Calculated properties

Within MACE-MPA-0 (machine-learned potential), Co5Fe3 (space group Cmmm, orthorhombic) is found to have a B_0 of 204 GPa.
Within PBEsol, Ir7Zn (space group Fm-3m, cubic) is found to have an enthalpy of formation of -0.02 eV atom⁻¹.
Cs2CdSnTeSe3 (space group Cm, monoclinic) was studied in r2SCAN, where its V/N equals 35.9 Å³ per atom.
C2N2O6S2 (space group C2/c, monoclinic) (P = 6 GPa) was studied in r2SCAN+rVV10 (remark: doubtful), where its hole effective mass (harmonic mean over directions) equals 4.369 m₀.
Rb2FeSe2O6 (space group R-3m, rhombohedral) (cell parameters taken from K2FeSe2O6) was studied in MACE-MPA-0 (machine-learned potential), where its shear modulus (VRH average) equals 23.05 GPa, its VRH Young's modulus equals 61.56 GPa, its elastic constant C11 equals 105.4 GPa, its elastic constant C12 equals 57.52 GPa, its elastic constant C13 equals 33.74 GPa and its elastic constant C33 equals 102.6 GPa.
C3H12AlN (space group R3m) (+1.2% biaxial strain in the (11-20) plane) was studied in r2SCAN+D3(BJ), where its calculated direct band gap equals 5.993 eV.
Within r2SCAN, LiAgGa2Se4 (space group I-4) is found to have a hole effective mass (harmonic mean over directions) of 0.481 m₀, a shear modulus (VRH average) of 19.05 GPa, a VRH Young's modulus of 50.38 GPa, an elastic constant C11 of 65.30 GPa and an elastic constant C12 of 35.97 GPa.
Within AM05, Mn4Pt2CuAg (space group C222, orthorhombic) (+3% biaxial strain parallel to (001)) is found to have a N(E) within ~0.2 eV of E_F of 0.427 states/eV per atom, a spin polarization near the Fermi level of -2.34 % and a maximum atom-resolved spin moment of 3.528 μB.
RhIn2 (space group Fm-3m, cubic) was studied in HSEsol, where its N(E) within ~0.2 eV of E_F equals 0.421 states/eV per atom and its average v_F equals 10.59 10⁵ m/s.
Within LDA, C28H12F4N4O2S2 (space group P-1) (at 3 GPa) (remark: doubtful: the gap is so narrow that the bands may be inverted) is found to have a hole effective mass (harmonic mean over directions) of 1.047 m₀.
Within r2SCAN, AgInGeS4 (space group I-4, tetragonal) is found to have a V/N of 24.7 Å³ per atom.
Within r2SCAN, NbPt2Ni (space group I4/mmm, tetragonal) (remark: without LO-TO splitting) is found to have a highest-frequency Γ mode without LO–TO splitting of 204 1/cm.
Within HISS, Tl2FeSe2 (space group Ibam, orthorhombic) (cell parameters taken from K2FeSe2) (remark: doubtful: it relaxed to a cell whose proportions differ from the given one's by over 8%) is found to have a calculated band-gap energy of 1.62 eV.
BeTe (space group F-43m) was studied in r2SCAN, where its m_e* equals 0.36 m₀.
CaMgC2N4 (space group R-3m) was studied in PBEsol, where its static ε_r equals 8.9.
Co3Pt (space group P-6m2, hexagonal) was studied in r2SCAN (remark: doubtful: it includes the strain energy of another functional's geometry), where its enthalpy of formation equals 0.00 eV atom⁻¹.